Calculated properties

1. VMo2NbO8 (P2/m): r2SCAN+rVV10 DOS near E_F (about ±0.4 eV) 0.568 states/eV per atom
2. monoclinic Co2GeSiTi2 (Pm), Pm ordered phase, 58% dissimilar pairs: HSE12s DOS near E_F (about ±0.4 eV) 0.472 states/eV per atom
3. orthorhombic Al8NbNi2 (Immm), +1.5% equibiaxial strain in (100): optB88-vdW (remark: doubtful: the average over energy may be far from the value at the Fermi level itself, and can even change the other way) DOS near E_F (about ±0.4 eV) 0.317 states/eV per atom
4. orthorhombic AlCo6Ga5 (Cmmm): r2SCAN+rVV10 DOS near E_F (about ±0.4 eV) 0.564 states/eV per atom
5. orthorhombic Nb2Ni (Fmmm), Fmmm-type ordering: r2SCAN DOS near E_F (about ±0.4 eV) 0.834 states/eV per atom
6. Nb2MoO6 (P-31c): r2SCAN-L DOS near E_F (about ±0.4 eV) 0.620 states/eV per atom
7. Ti10PdPt (C2/m): LDA DOS near E_F (about ±0.4 eV) 1.454 states/eV per atom
8. orthorhombic PtTaTe5 (Cmcm): r2SCAN+D3(BJ) DOS near E_F (about ±0.4 eV) 0.266 states/eV per atom
9. rhombohedral Mo12NbTa (R-3), (0001) in-plane biaxial strain of +1.5%, no out-of-plane cell relaxation: PBEsol DOS near E_F (about ±0.4 eV) 0.572 states/eV per atom, energy difference ΔE with respect to the unstrained lattice 12.93 meV atom⁻¹, half-trace of the in-plane stress tensor (compression negative) 8.480 GPa
10. triclinic C4HfNbTaTi (P-1), -1.6% equibiaxial strain in (100): PBEsol DOS near E_F (about ±0.4 eV) 0.285 states/eV per atom, energy difference ΔE with respect to the unstrained lattice 10.97 meV atom⁻¹, half-trace of the in-plane stress tensor (compression negative) -10.32 GPa
11. trigonal S7Sn3TaTe (P3m1): LDA DOS near E_F (about ±0.4 eV) 0.382 states/eV per atom
12. monoclinic NbS2Se2W (Pm), (001) in-plane biaxial strain of +1.6%, no out-of-plane cell relaxation: r2SCAN+D3(BJ) DOS near E_F (about ±0.4 eV) 0.343 states/eV per atom, energy difference ΔE with respect to the unstrained lattice 7.424 meV atom⁻¹, half-trace of the in-plane stress tensor (compression negative) 3.789 GPa
13. Ni2MnSb (Pm-3m), -1.2% biaxial strain in the (001) plane: PBEsol DOS near E_F (about ±0.4 eV) 0.586 states/eV per atom, spin polarization P close to the Fermi level -1.11 %, maximum site-projected spin moment 3.515 μB, energy difference ΔE with respect to the unstrained lattice 1.191 meV atom⁻¹, half-trace of the in-plane stress tensor (compression negative) -1.232 GPa
14. hexagonal AgAl3Ni8 (P-6m2): r2SCAN (remark: doubtful: the average over energy may be far from the value at the Fermi level itself, and can even change the other way) DOS near E_F (about ±0.4 eV) 0.845 states/eV per atom
15. Sn3Pt2Se10 (P-3m1), +1% biaxial strain in the (0001) plane: rev-vdW-DF2 DOS near E_F (about ±0.4 eV) 0.204 states/eV per atom, energy difference ΔE with respect to the unstrained lattice 1.820 meV atom⁻¹, half-trace of the in-plane stress tensor (compression negative) 1.228 GPa
16. tetragonal O4Te3U4 (I4/mmm), uniaxial strain ε = +4.5% along [001]: PBEsol+SOC (remark: doubtful) DOS near E_F (about ±0.4 eV) 1.764 states/eV per atom